First-principles data

Formula, Symmetry, System, Functional, Remark, ²⁵Mg Fermi contact term a_iso [MHz], ²⁵Mg axial hyperfine parameter b (A∥ = a + 2b) [MHz]
MgO, #225, "substitutional gold on the magnesium site, charge +2, spin 1/2, about D4h symmetry, nucleus: Mg with 6 O at 2.04 to 2.11 Å, 4.29 Å from the atom with the most spin, mean of 2 alike", r²SCAN on HSE06 geometries, the isotropic part lacks core polarization, -2.94, -0.73
α-Al2O3, -, "zinc-magnesium pair (Zn_Al–Mg_Al), charge -1, spin 1/2, about C1 symmetry, nucleus: Mg with 6 O at 1.93 to 2.09 Å, part of the defect, 1.98 Å from the atom with the most spin", PBEsol on HSE06 geometries, "HSE06, which gave the structure, may spread the hole too far; the isotropic part lacks core polarization", 1.47, -0.29